Compound & Case & Theory & Remark & Result \\
\hline
bare α-quartz SiO2(0001), closed by siloxane bridges & one impact of a neutral 50 eV Ar atom, incident along the normal, aimed at a point 0.1 Å from the highest Si atom, on a line that passes 1.57 Å from O at the top and 1.51 Å from O 0.1 Å below the top, slab at 0 K, depths below the host's highest atom, negative above it & r2SCAN molecular dynamics & one trajectory, not a mean & kinetic energy of the target slab 0.8 fs into the simulation 0.00 eV; kinetic energy of the target slab 5 fs into the simulation 0.00 eV; kinetic energy of the target slab 9.2 fs into the simulation 0.01 eV; kinetic energy of the target slab 13.6 fs into the simulation 0.41 eV; kinetic energy of the target slab 18.9 fs into the simulation 10.68 eV; kinetic energy of the target slab 20.1 fs into the simulation 16.86 eV \\
clean (0001) surface of ruthenium & one impact of a neutral 5 eV H atom, normal impact, in-plane distance from the aim point 0.77 Å for outermost-layer Ru and 1.30 Å for Ru at depth 2.0 Å, sample at 0 K, depths referenced to the topmost host atom, negative outward & r2SCAN molecular dynamics & one trajectory, not a mean; leaves out the loss to the electrons, which may be larger & kinetic energy of the target slab 0.3 fs into the simulation 0.00 eV; kinetic energy of the target slab 2.1 fs into the simulation 0.00 eV; kinetic energy of the target slab 3.8 fs into the simulation 0.00 eV; kinetic energy of the target slab 6 fs into the simulation 0.01 eV; kinetic energy of the target slab 8.1 fs into the simulation 0.10 eV; kinetic energy of the target slab 9.8 fs into the simulation 0.11 eV \\